Calculated properties

- single Mn adatom on α-cristobalite SiO2(101) with 2.4 OSiMe3 and 2.4 OH per nm², unreacted with the surface: PBEsol (remark: the same calculation in r2SCAN+rVV10 missed its lab check; an atom lies within the surface) binding energy against the free atom (positive if bound) 0.32 eV
- PdSi (Pnma, No. 62), free-standing 0.73 nm diameter [100] nanowire, 16 atoms per repeat, as Pd8Si8: PBEsol on rescaled r2SCAN geometries (remark: not checked against measurements; partly reconstructed from the ideal cut) excess energy over the bulk crystal (0 K) 0.793 eV/atom, excess energy per nominal surface area (0 K) 1.60 J/m²
- amorphous In-Ga-Zn oxide (In:Ga:Zn = 3:1:1), O atom (bonded to 1 In and 2 Ga; to 2 In and 2 Ga without the defect; 3.22 Å from the defect) at an O vacancy with one H 2.7 Å away (charge -1; as H on metal; the missing O was bonded to 2 In and 1 Ga; the metals nearest to the vacant site are In at 1.5 Å, Ga at 1.7 Å, In at 2.9 Å, Zn at 3.2 Å and In at 3.3 Å): LAK on r2SCAN geometries (remark: such values missed their lab check; a learned potential made the glass; metals trap two of the electrons, and in HSE06 such forms are almost never as stable as charge +1; includes a lasting rearrangement of the glass) quadrupole coupling C_Q of ¹⁷O 4.61 MHz
- wurtzite InN (P63mc), Si on In's site, charge +1, no free-carrier scattering, 1e20 defects/cm³, averaged over directions: HSE06 (partly with r2SCAN force constants) + T-matrix and Boltzmann transport (remark: the same calculation in r2SCAN missed its lab check on dopants that give free carriers; the defect's scattering is probably a little low) lattice thermal conductivity at 300 K (with only the defect's force-constant change) 79.3 W/(m K)
- reaction Mo((CH3)3CN)2(N(CH3)2)2* → Mo((CH3)3CN)2(CH3NCH2)(N(CH3)2)* + H* on Si-terminated tetragonal MoSi2(112) precovered with 4.8 Cl per nm², 1.65 nm² cell: rev-vdW-DF2 (remark: this method missed its lab check on clean surfaces' barriers; the surface itself rearranges; the layer rearranges into a higher form than its reference, and a lower one may exist; it binds differently on the clean surface) energy of the transition state less that on the clean surface, both relative to the gas 1.63 eV
- a-Ga-Zn-O (cation ratio Ga:Zn = 1:5), O atom (bonded to 5 Zn at 1.92 to 2.47 Å), defect-free, quenched sample 6: HSE06 on r2SCAN geometries (remark: such values missed their lab check; a learned potential made the glass; the sign means little, as η is near 1) quadrupole coupling C_Q of ¹⁷O 3.78 MHz
- missing O atom near the interface of amorphous Al2O3 with amorphous SiO2, 1.2 Å into the amorphous Al2O3 from interface 1: HISS (remark: one site in one model; a metastable level in HSE06; includes a wider rearrangement of the stack; the same calculation in HSE06 missed its lab check) transition level above valence band of amorphous Al2O3 (+1/0) 4.13 eV
- GeSi3 (P-4m2), Ce on Ge's site, an ordered alloy: DD-RSH-CAM (remark: this method missed its lab check) highest stable charge 1 e, lowest stable charge -1 e
- ZrO2 (polar orthorhombic Pca2₁) doped with Zn on 3.12% of the cation sublattice and charge-balanced by vacancies on 1.56% of O sites, (111) film at +2% biaxial strain, one quasi-random Zr31ZnO63 cell, uniform polarization reversal with oxygen crossing the cation planes, through Pbcm: r2SCAN+rVV10 mean travel of the anions relative to the cations 0.772 Å, effective charge of an anion over its travel -2.00 e
- amorphous InGaZnO4 with 6.9 OH per nm², C atom (in C4H13N2OTi; bonded to 3 H and N; one of 4 alike) of the adsorbed product of the step O-Ti(NMe2)3* + H2O → O-Ti(NMe2)2(OH)* + HNMe2 (earlier: Ti(NMe2)4 binds at O-H and loses NMe2 as HNMe2), coverage 0.86 per nm²: HSE06 ΔSCF on r2SCAN+rVV10 geometries (remark: not checked against measurements; one small patch, and a learned potential made the glass; the surface is metastable, as it has a lower form; the product may have lower forms) core-level C 1s binding-energy shift (relative to C bonded to 3 H and N in gaseous Ti(NMe2)4, a mean over 8 such atoms) -0.30 eV
- Mn substituted at Cu sites of the θ-CuAl2(001)/TiN(001) coincidence interface, Al-terminated on the θ-CuAl2 side, most stable site, one solute atom per 0.72 nm², matched at 1:4 surface cells, rotated by 0°, TiN strained by 0.3% and 0.3%: r2SCAN (remark: an idealized interface, with no sites tried inside the TiN) shortest Mn-Al distance from the solute 2.44 Å, shortest Mn-Cu distance from the solute 2.51 Å, shortest Mn-Ti distance from the solute 3.33 Å, Bader charge of the Mn solute -2.83 e, Hirshfeld magnetic moment of the Mn solute 2.19 μB, Voronoi volume of the Mn solute 12.7 Å³
- gaseous Mg(OEt)2, name: diethoxomagnesium: binary-encounter-Bethe (BEB) theory on G0W0 levels//ωB97X-D3(BJ) (remark: not checked against measurements) electron-impact ionization rate coefficient (Maxwellian electrons, kT = 2 eV) 4.7e-16 m³/s, electron-impact ionization rate coefficient (Maxwellian electrons, kT = 3 eV) 3.8e-15 m³/s, electron-impact ionization rate coefficient (Maxwellian electrons, kT = 5 eV) 2.4e-14 m³/s, electron-impact ionization rate coefficient (Maxwellian electrons, kT = 10 eV) 1.3e-13 m³/s
- the reaction SiH3CH3* → SiH2CH3* + H* on Ni-terminated δ-Ni2Si(100) (axes b < a < c) precovered with 5.7 CO per nm², 1.05 nm² cell: rev-vdW-DF2 (remark: not checked against measurements; the layer rearranges into a higher form than its reference, and a lower one may exist) reaction energy (each species adsorbed separately) 0.04 eV
- product complex of the gas-phase protolysis Nb((CH3)3CN)(N(CH3)2)3 + H2O2 → Nb((CH3)3CN)(N(CH3)2)2(OOH) + HN(CH3)2, singlet: PBE0-D3(BJ)//ωB97X-D3(BJ) (remark: not checked against measurements) enthalpy at 298 K relative to the separated reactants -124.7 kJ/mol
- gaseous SbMe2(NHtBu), name: (tert-butylamido)dimethylantimony: B2GP-PLYP-D3(BJ)//ωB97X-D3(BJ) (remark: not checked against measurements) vertical ionization energy 8.19 eV, adiabatic ionization energy 7.35 eV
- hexagonal La2O3(0001) hydroxylated to 10.0 OH groups/nm², Si atom (in Cl3Si; bonded to 3 Cl, and to O of the surface) of reacted SiCl4 (split into Cl3Si (on O) and Cl (on La)), coverage 0.83 per nm²: r2SCAN ΔSCF on r2SCAN+rVV10 geometries (remark: not checked against measurements; one of several forms of this termination; the surface is metastable, as it has a lower form; other products may be lower; a little less sure, as it converged slowly) core-level Si 2p3/2 binding-energy shift (relative to Si bonded to 4 Cl in gaseous SiCl4) -3.48 eV, final-state (screening) part of the Si 2p3/2 shift (relative to Si bonded to 4 Cl in gaseous SiCl4) -0.93 eV
- pyridine adsorbed on Pt(111), with a quarter layer of O in fcc hollows (2×2), coverage 0.94 per nm², intact: r2SCAN+rVV10 (remark: at best metastable, as a reacted form is lower in r2SCAN+rVV10) net Bader charge on the adsorbate 0.23 e, work function change on adsorption -1.64 eV
- (2,4-dimethylpentadienyl)(ethylcyclopentadienyl)ruthenium adsorbed on bare RuO2(110), coverage 0.85 per nm², intact: r2SCAN+rVV10 (remark: partly dissociated, with a bond stretched by over 18%; the slab's magnetism is unchecked; the slab's magnetism is probably much exaggerated) deformation energy of the surface 0.71 eV, deformation energy of the adsorbate 3.71 eV, interaction energy of the deformed adsorbate and surface -6.91 eV, nonlocal dispersion term of the adsorption energy -1.04 eV
- Ge(001)-(2×1):H surface, apart from the reacting sites, reaction Ge2H6(g) → GeH3* + GeH3* (dissociative adsorption; GeH3 goes to the Ge atom and GeH3 to the Sn atom) at neighbouring atoms of two dimers in one row (bare Ge and bare Sn), 2.56 nm² cell: transition-state theory on RPBE//r2SCAN+rVV10 (remark: r2SCAN+rVV10 missed its lab check on barriers; a lower path may exist) log10 of the rate of crossing the barrier in s⁻¹ (from the gas at 1 Torr, per free site, 300 °C) -9.5, log10 of the rate of crossing the barrier in s⁻¹ (from the gas at 1 Torr, per free site, 400 °C) -7.9, log10 of the rate of crossing the barrier in s⁻¹ (from the gas at 1 Torr, per free site, 500 °C) -6.7
- beta-Ga2O3, Ge(Ga)–Fe(Ga) center, in its lowest form at each charge: HSE06 (remark: the pair may not be bound; not checked against measurements) transition level above valence band (+2/+1) 0.37 eV, pressure coefficient of the transition level's height above the valence band (+2/+1) 15 meV/GPa, pressure coefficient of the transition level's depth below the conduction band (+2/+1) 31 meV/GPa
- amorphous In-Zn oxide (In:Zn = 1:3), 11 O atoms (those within 4 Å of the defect) at interstitial H (charge -1; as H on metal; nearest metals Zn at 1.6 Å, Zn at 1.7 Å, Zn at 2.0 Å, Zn at 2.6 Å and Zn at 3.4 Å): r2SCAN (remark: not checked against measurements; a learned potential made the glass; usually not the lowest form at this charge; without the cell's charged background, about 0.2 eV higher per unit of positive charge) mean initial-state O 1s binding-energy shift (relative to the same atoms without the defect) -0.10 eV
- amorphous In-Ga oxide (In:Ga = 1:5), 13 O atoms (those within 4 Å of the defect) at an O vacancy (charge 0; the missing O was bonded to 1 In and 2 Ga; nearest metals Ga at 1.3 Å, Ga at 1.4 Å, In at 2.6 Å, Ga at 3.3 Å and In at 3.7 Å): r2SCAN (remark: not checked against measurements; a learned potential made the glass) mean initial-state O 1s binding-energy shift (relative to the same atoms without the defect) -0.03 eV
- Cu (Fm-3m, No. 225), cleavage through a sheet of Mn on Cu sites in the (111) plane, 18.09 Mn per nm² or 1 per primitive cell of the plane, neutral cell, cut between atomic planes 2.06 Å apart: r2SCAN (remark: this method missed its lab check) change in the relaxed work of separation per Mn atom (its segregation energy from the crystal to the new surface, negative if it embrittles) 0.09 eV, relative change in the relaxed work of separation (from the pure crystal's) 8.5 %
- elementary step SiH2I2* → SiHI2* + H* on the Si termination of NiSi2(111) at 8.7 nm⁻² Cl precoverage, 1.15 nm² cell: RPBE//rev-vdW-DF2 (remark: the surface itself rearranges; an adsorbed state may be short-lived; the layer rearranges into a higher form than its reference, and a lower one may exist) reverse activation barrier from the separately adsorbed products 1.33 eV
- Si, Te(Si)–Sb(Si) center, in its lowest form at each charge: DD-r2SCAN (remark: the pair may not be bound) lowest principal value of the elastic dipole (positive if it expands the crystal) (charge +2, Fermi level at the valence band top) 14.2 eV, middle principal value of the elastic dipole (positive if it expands the crystal) (charge +2, Fermi level at the valence band top) 14.2 eV, highest principal value of the elastic dipole (positive if it expands the crystal) (charge +2, Fermi level at the valence band top) 19.0 eV
- pristine molybdenum (110) surface, one impact of a neutral 75 eV Ar atom, incident along the normal, aimed at a point 0.1 Å from the middle of the widest gap between the top atoms, on a line that passes 1.56 Å from Mo at the top and 1.72 Å from Mo at the top, slab at 0 K: r2SCAN molecular dynamics (remark: not checked against measurements; an atom ended towards the impact's periodic image; a longer run might end differently; not converged with the k-mesh; one trajectory, not a mean) number of the slab's bonds left broken (between the atoms that remain, after relaxing) 9, number of new bonds in the slab (between the atoms that remain, after relaxing) 3
- gaseous ClCN, name: cyanogen chloride: binary-encounter-Bethe (BEB) theory on G0W0 levels//ωB97X-D3(BJ) (remark: not checked against measurements) electron energy at the peak of the ionization cross section 80 eV
- 4H-SiC, V(Si)–B(C) center, on the hexagonal site of Si and the quasi-cubic site of C, net spin 1 μB at charge +2 and 0 μB at charge +1, in a metastable form at charge +1: r2SCAN (remark: it has rearranged away from the named sites; a lower state was found; one charge is never the lowest (negative U); the same atoms are lower as another defect; such barriers missed their lab check, and real ones can be far lower) Marcus capture barrier (electron capture at charge +2) 1.70 eV, classical capture barrier from the configuration-coordinate curves (hole capture at charge +1) 0.55 eV, Marcus capture barrier (hole capture at charge +1) 0.42 eV
- clean GaN(10-10) surface, ordered monolayer of the thiol C6HF5S (R-SH → RS* + H*, R = pentafluorophenyl, H* on a surface anion): r2SCAN+rVV10 on rev-vdW-DF2 geometries (remark: this kind of calculation missed its lab check) packing density with the lowest energy per molecule (out of 2.43, 3.04 and 4.06) 3.04 molecules/nm²
- NiGe (Pnma, No. 62), MnP-type structure, axes b < a < c, in tension along [010], other stresses relaxed: r2SCAN distance between the Ni-Ni neighbours that the load stretches most (at 0% tensile strain) 2.817 Å, distance between the Ni-Ni neighbours that the load stretches most (at 1% tensile strain) 2.827 Å, distance between the Ni-Ni neighbours that the load stretches most (at 2.5% tensile strain) 2.844 Å, distance between the Ni-Ni neighbours that the load stretches most (at 5% tensile strain) 2.875 Å, distance between the Ni-Ni neighbours that the load stretches most (at 7.5% tensile strain) 2.908 Å, distance between the Ni-Ni neighbours that the load stretches most (at 8.8% tensile strain) 2.928 Å
- NbB2 (P6/mmm, No. 191), vacancy-mediated migration of vanadium, on Nb's site, paired with a vacancy of Nb: optB86b-vdW on r2SCAN geometries magnetic moment of V (in the lowest state) 0 μB
- TiO2:Sc,Li (rutile, 1 Sc_Ti + 1 Li_i in 16 f.u.), lowest arrangement found, stress-free, space group P1, the ideal rutile cell's axes a ≤ b: PBEsol (remark: not checked against measurements; the rutile cell can't hold a distortion that may lower it; the cell is polar, so this may be a frozen ferroelectric's response; undoped rutile TiO2 comes out much too soft; includes local shifts around the defects) ionic polarization from formal charges 4.3 μC/cm²